Calculated properties

[RPBE//rev-vdW-DF2] H loss from adsorbed Mo(NH3)F3 to give Mo(NH2)F3* and H* on β-Mo2N(001) with Mo/N termination: energy barrier for the surface reaction from the adsorbed initial state = 0.89 eV
[rev-vdW-DF2] breakup of adsorbed Al(CH3CH(CH2)CH3)F into surface-bound AlF and CH3CH(CH2)CH3 fragments on the Al/Ni-terminated (110) face of NiAl (remark: this method missed its lab check): energy barrier for the surface reaction from the adsorbed initial state = 0.82 eV
[RPBE//rev-vdW-DF2] the reaction Ru(C2H4)* → Ru* + C2H4* on Ru(0001): energy barrier for the surface reaction from the adsorbed initial state = 0.56 eV
[optB88-vdW//rev-vdW-DF2] reaction Al(N(CH3)2)2(Cp)* → Al(N(CH3)2)(Cp)* + N(CH3)2* on Al-terminated RuAl(100) (remark: the same calculation in rev-vdW-DF2 missed its lab check): energy barrier for the surface reaction from the adsorbed initial state = 0.81 eV, ETS relative to the gas-phase reactant = -2.40 eV